DFT results

r²SCAN predicts that Ti_Hf-C_O in HfZrO₄ (HZO) (Pc) (polar orthorhombic phase, Hf and Zr in alternate (001) planes, charge +2, at a 3-fold site of O, C1 symmetry, atom: the defect's C, with 2 O, 1 Ti and 1 Hf as neighbours) has a single-atom spring constant k_max along the stiffest direction with all other atoms clamped of 31.9 eV/Å², an intermediate principal value of the onsite force-constant tensor Φii (all other atoms clamped) of 16.1 eV/Å² and an on-site force constant along the softest direction (all other atoms fixed) of 15.8 eV/Å².
r²SCAN predicts that polar orthorhombic (Pca21) Hf0.5Zr0.5O2 with N on 3.12% of the anion sites and compensating vacancies on 1.56% of the O sites (clamped to the polar phase's (001) plane at -2% biaxial strain, in its own lowest orientation, one quasi-random Hf16Zr16O61N2 cell) (remark: not checked against measurements) has a smallest pseudocubic lattice constant of 4.952 angstrom, a middle pseudocubic lattice parameter of 5.157 angstrom and a longest pseudocubic lattice constant of 5.286 angstrom.